Computed values

| formula | space group | system | method | volume [Å³/atom] |
|---|---|---|---|---|
| Cd2SeTe | Amm2 | - | MACE-MPA-0 (machine-learned potential) | 28.5 |
| rhombohedral In₅PSb₄ | R3m | - | PET-OMat-S (machine-learned potential) | 34.5 |
| trigonal HgZn₂SeTe₂ | P3m1 | at 6 GPa | DFT-PBE | 26.7 |
| orthorhombic HfZrTi₃N₅ | Imm2 | - | PET-OMat-S (machine-learned potential) | 10.6 |
| monoclinic Sn₄S₅Se₃ | Cm | +3% uniaxial strain along [010] | PBE+D3(BJ) | 23.9 |
| orthorhombic NbTiMoN₃ | Amm2 | +1.6% biaxial strain in the (001) plane | DFT-r2SCAN | 10.4 |
| Na2ZnPbO4 | C2221 | - | DFT-PBEsol | 15.7 |
| rhombohedral BiSbTe₃ | R3m | - | DFT (LDA) | 32.2 |